crystal & space group & system & measured & functional & remark & result \\
\hline
BaMg$_2$Ge$_2$ & No. 139 & (100)-oriented surface, 6.9 Å film & - & HSE06 & - & calculated band gap 0.0 eV \\
Cs$_3$TlK$_4$S$_4$ & No. 6 & - & - & HSE06 & doubtful & hole mass (harmonic mean over directions) 1.790 m_e \\
ordered Mg$_{0.25}$Zn$_{0.75}$S$_{0.75}$Te$_{0.25}$ & No. 6 & Li$_{\mathrm{Zn}}$ defect (site 3 of 3), 16.7% Li & - & HSE06 & - & calculated gap between filled and empty levels 0.000 eV \\
double perovskite NaLa$_2$RuO$_6$ & - & Mg$_{\mathrm{Na}}$ defect, 1 in 4 & - & HSE06 & not the ground state; doubtful & calculated widest gap near the Fermi level 1.422 eV \\
ZrS3 & P21/m & Ag substituting for Zr, 25% Ag & - & rVV10 & doubtful & net spin moment of the cell 0.499 μB; largest spin moment on one atom 0.094 μB \\
BaPt2Au3 & P6/mmm & - & - & LDA & - & volume 20 Å³/atom \\
CdSe & - & (10-10) film, about 11 Å thick, with S for the outermost Se & - & PBEsol & - & electron affinity 4.6 eV \\
Sc3GaAl2N6 & Pm & neutral N interstitial, 24-atom cell & - & PBEsol & - & calculated widest gap near the Fermi level 0.441 eV; calculated gap between filled and empty levels 0.000 eV \\
SrMg$_2$Pt & No. 63 & - & - & PET-MAD-S 1.6 (machine-learned potential) & - & shear modulus (Hill average) 22.46 GPa; Young's modulus (Hill average) 56.17 GPa; Poisson's ratio (Hill average) 0.250; longitudinal speed of sound in a polycrystal 3.499 km/s; transverse speed of sound in a polycrystal 2.019 km/s; elastic Debye temperature 228.3 K \\
ordered BeZn$_2$S$_{0.5}$Se$_{2.5}$ & No. 156 & S$_{\mathrm{Se}}^{0}$ defect (site 4 of 5), 48-atom cell, from the pure elements & - & optB86b-vdW & doubtful: it includes the strain energy of another functional's geometry & formation energy -0.6 eV \\
zincblende magnesium selenide & - & Hf$_{\mathrm{Mg}}$ defect, 1 in 27 & - & r2SCAN+rVV10 & doubtful: it includes the strain energy of another functional's geometry & substitution energy 3.2 eV \\
CdAlSbSe & No. 160 & (11$\bar{2}$0)-oriented surface, 6.5 Å film & - & HSE12s & - & ionization potential 5.6 eV \\
CaCu$_6$Al$_6$ & No. 12 & Va$_{\mathrm{Al}}^{0}$ defect (site 2 of 3), 26-atom cell, from the pure elements & - & HSE06 & doubtful: it includes the strain energy of another functional's geometry & formation energy 1.9 eV \\
AlB$_3$P$_2$As$_2$ & No. 156 & Va$_{\mathrm{As}}^{0}$ defect (4-fold site), 32-atom cell & - & TASK & - & density of states within about 0.4 eV of the Fermi level 0.140 states/eV per atom \\
MoReSn2S8 & P1 & - & - & optB88-vdW & - & density of states within about 0.4 eV of the Fermi level 0.334 states/eV per atom \\
V$_2$WCr$_3$ & No. 65 & (100)-oriented surface, 4.1 Å film & - & PBEsol & - & surface energy 3.4 J/m2 \\
TlPtAsO$_6$ & No. 149 & - & - & SevenNet-l3i5 (machine-learned potential) & - & volume 12 Å³/atom \\
germanium(IV) nitride (Ge$_3$N$_4$) & No. 141 & Cu$_{\mathrm{Ge}}$ defect (4-fold site), 1 in 12 & - & WC & doubtful: it includes the strain energy of another functional's geometry & substitution energy 4.2 eV \\
LiNbO3-type zinc metatitanate & No. 161 & Ag$_{\mathrm{Zn}}$ defect, 25% Ag & undoped ZnTiO3 (R-3): band gap 3.06 eV & LDA & - & calculated widest gap near the Fermi level 1.964 eV; calculated gap between filled and empty levels 0.000 eV \\
Zr$_4$VC$_2$N$_3$ & No. 44 & Va$_{\mathrm{Zr}}^{0}$ defect (site 4 of 4), 30-atom cell & - & PBEsol & - & density of states within about 0.4 eV of the Fermi level 0.323 states/eV per atom \\
Mg$_2$AgGaS$_4$ & No. 121 & (100)-oriented surface, 11.4 Å film & - & LDA & - & ionization potential 6.2 eV \\
Ga5NAs4 & Imm2 & - & - & r2SCAN & - & volume 20 Å³/atom \\
HfRu2FeC & P4/mmm & neutral Ru vacancy, 30-atom cell & - & vdW-DF-cx & - & density of states within about 0.4 eV of the Fermi level 0.625 states/eV per atom; net spin moment of the cell 0.001 μB; largest spin moment on one atom 0.001 μB \\
CsBeBr$_3$ & No. 160 & Cu$_{\mathrm{i}}^{0}$ defect, 35-atom cell & - & r2SCAN & - & calculated widest gap near the Fermi level 1.722 eV; calculated gap between filled and empty levels 0.993 eV \\
HfMoSi$_4$ & No. 123 & Va$_{\mathrm{Si}}^{0}$ defect (14-fold site), 24-atom cell & - & LDA & - & density of states within about 0.4 eV of the Fermi level 0.456 states/eV per atom \\
half-Heusler TiNiSb & - & Bi$_{\mathrm{Sb}}$ defect, 1 in 8 & - & r2SCAN+SOC & - & density of states within about 0.4 eV of the Fermi level 1.140 states/eV per atom \\
Ga$_7$P$_3$As$_4$ & No. 44 & P$_{\mathrm{As}}^{0}$ defect (site 1 of 4), 28-atom cell, from the pure elements & - & HSE06 & doubtful: it includes the strain energy of another functional's geometry & formation energy -0.1 eV \\
NdCoGe$_2$ & No. 63 & - & - & PBEsol & - & lattice constant a 4.189 Å; lattice constant b 16.54 Å; lattice constant c 4.118 Å; density 8.114 g/cm³; mean distance to the nearest neighbour 2.497 Å; shortest distance between two atoms 2.263 Å \\
Sc2InN3 & Pmmm & neutral In vacancy, 24-atom cell & - & SOGGA11 & doubtful: the moment doesn't fit the electron count, so bands are partly filled on this k-mesh & net spin moment of the cell 2.625 μB; largest spin moment on one atom 0.342 μB \\
MgGa$_2$Te$_4$ & No. 121 & (101)-oriented surface, 10.7 Å film & - & HSE06 & - & mean distance to the nearest neighbour 2.591 Å; distance between the film's outermost nuclei 9.754 Å; shortest distance between two atoms 2.491 Å \\
ordered BeSiAs$_{0.5}$P$_{1.5}$ & No. 5 & - & - & LDA & doubtful: it includes the strain energy of another functional's geometry & energy of mixing from BeSiP2 and BeSiAs2 in the I-42d structure 3.308 meV/atom \\
KAuCl2(010) & C2/m & 14.8 Å film & - & mBEEF & doubtful: it includes the strain energy of another functional's geometry & surface energy 0.1 J/m2 \\